Calculated properties

Crystal	Space group	Method	300 K lattice thermal conductivity (LTC) along a from the Peierls–Boltzmann equation using HSE06 [W/m·K]	BTE-calculated LTC along the b axis at 300 K using HSE06 [W/m·K]	κL,c (300 K, BTE, HSE06) [W/m·K]	Mean free path above which phonons carry half of the heat at 300 K (Boltzmann transport, HSE06) [nm]	Average lattice thermal conductivity without isotope scattering at 300 K from the Boltzmann transport equation using HSE06 [W/m·K]	Fraction of the scattering of heat-carrying phonons arising from four-phonon (4ph) processes in an HSE06 Boltzmann transport calculation at 300 K [%]
Hg2Ga4GeSiP8	P-42m	HSE	14.77	14.77	11.41	379.8	14.05	11.2